According to PET-OMat-S (machine-learned potential), Ta3CN2 [Ama2, no. 40] has a V/N of 11.7 Å³ per atom.
According to PBEsol+D3(BJ), neutral In(i) in GaIn2SbAs2 [P3m1, no. 156] (supercell size: 24 atoms, reference: pure elements) (remark: doubtful: it includes the strain energy of another functional's geometry) has an E_form of 1.04 eV.